Crystal, Case, Method, Remark, Result
a 3-atom Fe cluster on monolayer WSe2, "lowest form found, unreacted with the surface", DFT-PBEsol, the same calculation in r2SCAN+rVV10 missed its lab check, energy released per atom when isolated adatoms aggregate into the cluster (positive if exothermic) 0.75 eV; energy per atom above the bulk-metal reference 2.79 eV; Eb/n relative to isolated gas-phase atoms (positive = bound) 2.87 eV
the gas-phase dissociative electron attachment e⁻ + AsH2Me → AsH2⁻ + CH3, -, ωB97M-V//ωB97X-D3(BJ), not checked against measurements, "Eth (thermochemical, 0 K) 1.45 eV"
gas-phase dissociation F2 → F + F, parent molecule: fluorine, r2SCAN-D4//ωB97X-D3(BJ), not checked against measurements, bond dissociation energy at 0 K 1.60 eV
polar orthorhombic (Pca21) HfO2 with Sr on 3.12% of the cation sites and compensating vacancies on 1.56% of the O sites, "(111) film at +1% biaxial strain, one quasi-random Hf31SrO63 cell, uniform polarization reversal with oxygen crossing the cation planes, through Pbcm", r2SCAN+rVV10, -, VTS per cation 33.17 Å3; theoretical bandgap (at the transition state) 3.96 eV
cleavage of one O atom from adsorbed CH3CCHC(CH2)O to form CH3CCHCCH2* and O* on the Sc/Si termination of ScSi(010) (axes chosen so that c < a < b), -, optB88-vdW//rev-vdW-DF2, not checked against measurements; the program warned about an electronic state, ΔE_rxn (species adsorbed separately) -0.44 eV
bare β-Si3N4 (0001) surface, "O atom (in C5H7O2; bonded to C, and to Si of the surface; accepting an H bond from N; one of 2 alike) of reacted acetylacetone (enol) (split into C5H7O2 (on N and Si) and H (on N)), coverage 0.67 per nm²", HSE06 ΔSCF on r2SCAN+rVV10 geometries, "its lab check passed, but had no case like this; the surface is metastable, as it has a lower form; other products may be lower", binding energy Eb of the oxygen 1s level with respect to the vacuum level of the surface without adsorbates (calibrated to one measured line) 537.19 eV
gas-phase dissociative electron attachment e⁻ + MoMeF3 → MoMeF2 + F⁻, -, B2GP-PLYP-D3(BJ)//ωB97X-D3(BJ), not checked against measurements, "Eth (thermochemical, 0 K) 1.73 eV"
gaseous CoMe(CO)3, name: tricarbonyl(methyl)cobalt, ωB97M-V//ωB97X-D3(BJ), not checked against measurements, first VDE of the corresponding monoanion 2.12 eV
wurtzite GaN with B on 4.17% of the cation sites, "(0001) film at -3% biaxial strain, one quasi-random Ga46B2N48 cell", DFT (LDA), not checked against measurements, "basal-plane static dielectric constant at fixed strain 9.08; εzz (static, z ∥ c) at constant strain 10.45"
"OH- and H-passivated Si(100)-2×1 (one of each per dimer, OH lining one side of the row and H the other)", "N atom (in C11H24N3Zr; bonded to H, 2 C and Zr) of reacted ZrCp(NMe2)3 (turned into C11H24N3Zr (with H from the slab, on O)), coverage 0.85 per nm²", r2SCAN+rVV10, other products may be lower, d(N–H) 1.02 Å; d(N–C) 1.47 Å; d(N–Zr) 2.51 Å; vertical offset Δz from the highest non-H atom of the pre-adsorption surface 2.2 Å
"Mo(NtBu)2(NMe2)2 adsorbed on TiN(111), with a full layer of O in the places of the next N", "coverage 0.68 per nm², intact", r2SCAN+rVV10, an idealized termination; a bond of the surface opens, surface preparation energy (distortion to the adsorption geometry) 1.47 eV; deformation energy of the adsorbate 0.51 eV; interaction energy of the deformed adsorbate and surface -3.94 eV; non-local dispersion part of the adsorption energy -0.80 eV
intact Al–O bond near the amorphous Al2O3/amorphous In3GaZn2O8 interface, "0.0 Å into the amorphous Al2O3 from interface 1, total charge 0, reaction: among the atoms of Al-O + HF, a step that breaks Zn-O, Zn-O, O-H, O-Al and Al-O and forms Ga-O, Zn-O, Zn-O, Zn-O, O-H and Al-O", DFT (r2SCAN), one path at one site in one model; a more direct path may be much lower; may include a change elsewhere in the stack; not checked against measurements, apparent reaction barrier measured from the isolated neutral site and gaseous HF 0.33 eV
gaseous Mo(C6H6)(CO)3, -, PBE0-D3(BJ), -, total dipole moment 5.93 D; HOMO level -6.12 eV; theoretical ΔE_HOMO-LUMO 4.68 eV; zero-point vibrational energy 336.4 kJ/mol; standard molar entropy S°_m(298 K) 447 J/(mol K); harmonic wavenumber of the strongest infrared band 2028 cm-1
gas-phase reaction Hf(NMe2)3(dmp) → Hf(NMe2)3 + dmp, dmp: 3-dimethylaminopropyl, a collision-limit estimate on ωB97M-V//PBE0-D3(BJ), not checked against measurements, common logarithm of an upper bound on the high-pressure-limit rate constant in s⁻¹ at 200 °C -19.2; common logarithm of an upper bound on the high-pressure-limit rate constant in s⁻¹ at 300 °C -12.0; common logarithm of an upper bound on the high-pressure-limit rate constant in s⁻¹ at 400 °C -7.0
gas-phase dissociation SiCpH2 → SiCpH + H, -, CCSD(T)//ωB97X-D3(BJ), not checked against measurements, bond dissociation energy at 0 K 2.21 eV
amorphous HfO2 with 6.7 OH per nm², "reaction Hf(NEtMe)4 → HfC12H32N4(H)* (in which the surface's O-H bond parts, with what it took from the surface in brackets; Hf(NEtMe)4 = tetrakis(ethylmethylamido)hafnium) at a full inhibitor layer of butanethiol (bound by BuSH + OH* → C4H9S* + H2O; 3.3 per nm²), less one molecule per cell,, 1.19 nm² cell", ωB97M-V//r2SCAN+rVV10, not checked against measurements; one patch of a glass that a learned potential made, reaction energy from the separated reactants to the adsorbed products -2.01 eV
one Nb atom on free-standing monolayer 1T-ZrS2 with one S vacancy in the upper face, -, RPBE on r2SCAN+rVV10 geometries, not checked against measurements, "penetration barrier from above, relative to the landing site 1.13 eV; activation energy for passing through the sheet from below, starting from the landing site 1.91 eV"
the gas-phase reaction Nb(NMe2)5 + H2 → NbH(NMe2)4 + HNMe2, -, ωB97M(2)//PBE0-D3(BJ), not checked against measurements, "heat of reaction at 298 K (ΔH, negative if exothermic) 57.8 kJ/mol"
amorphous indium-zinc oxide (5:1 In:Zn), "O atom (bonded to 3 In at 2.09 to 2.16 Å), defect-free, quenched sample 2", HSE06 on r2SCAN geometries, such values missed their lab check; a learned potential made the glass, ¹⁷O C_Q -2.00 MHz
coincidence interface of Ir(111) with O-terminated α-quartz SiO2(0001), "matched at 13:4 surface cells, rotated by 13.9°, SiO2 strained by -0.4% and -0.4%", r2SCAN+rVV10, not checked against measurements; an idealized interface; the partner has distorted; the bare oxygen-rich face may have a lower form, "work of cleavage in Ir, interfacial layer retained at the interface 5.97 J/m^2"
the gas-phase reaction HfCl4(PH3) → HfCl4 + PH3, -, a collision-limit estimate on ωB97M-V//PBE0-D3(BJ), not checked against measurements; at the collision or kT/h limit, common logarithm of an upper bound on the high-pressure-limit rate constant in s⁻¹ at 300 °C 13.1
zinc-blende CdS, "interstitial oxygen atom (O_i), with the pure elements as reservoirs", r2SCAN with HSE06 band edges, a lower state may be missing; not checked against measurements, "ΔHf (EF = E_VBM + Eg/2) 0.21 eV; energetically most favorable charge state, Fermi level halfway between VBM and CBM 0.00 e"
"interstitial In in p-OSG (SiCOH), CH3/Si = 2/3", Fermi level at mid-gap, r2SCAN+rVV10 on r2SCAN geometries, not checked against measurements; the glass is a bond-switching model, most stable charge state 1 e
gas-phase reaction CH3CH(CH3)NCHCH3 → CH3CHNCHCH3 + CH3, -, r2SCAN-D4//PBE0-D3(BJ), not checked against measurements, ΔH_rxn at 298 K 272.3 kJ/mol